DFT results

PBEsol at r²SCAN's lattice predicts that a B_Mg-V_O pair in magnesium monoxide (q = +2, point group Cs) has a ⟨d(B–O)⟩ over 3 O neighbors of the defect B of 1.414 Å.